DFT results

Within GGA-PBE, TaPtSe$_2$Te$_2$ in P2/m, no. 10 (remark: doubtful: it includes the strain energy of another functional's geometry) is found to have a formation energy from the elements of -0.3 eV atom⁻¹.

Ga4P3As in Cm was studied in SevenNet-0 (machine-learned potential), where its formation energy from the elements equals -0.4 eV atom⁻¹.

TaSi$_4$C$_5$ in P3m1, no. 156 was studied in GGA-PBEsol, where its formation energy from the elements equals -0.1 eV atom⁻¹.

Within PBE+D3(BJ), MoWS4 in P-6m2 is found to have a formation energy from the elements of -1.0 eV atom⁻¹.

Within PET-OMat-S (machine-learned potential), CrGa$_4$ in C2/m, no. 12 (remark: doubtful: it relaxed to a cell whose proportions differ from the given one's by over 8%) is found to have a formation energy from the elements of 0.1 eV atom⁻¹.

Within GGA-PBEsol, wurtzite mercury sulfide (remark: doubtful: it includes the strain energy of another functional's geometry) is found to have a formation energy from the elements of -0.2 eV atom⁻¹. Experiment gives HgS (α (cinnabar), P3121) a formation enthalpy of -58.2 kJ/mol (298 K).

Within GGA-PBEsol, NiSi in Pmmn is found to have a formation energy from the elements of -0.5 eV atom⁻¹. In experiments on NiSi (Pnma), the formation enthalpy is -20.5 kcal/mol (298 K).

Ta$_5$V$_2$C$_6$Si in R3m, no. 160 was studied in optB88-vdW (remark: doubtful: it includes the strain energy of another functional's geometry), where its formation energy from the elements equals -0.6 eV atom⁻¹.